Calculated properties

## MnPtSe4 [C2/m]
r²SCAN+rVV10 results
volume: 21.2 Å³/atom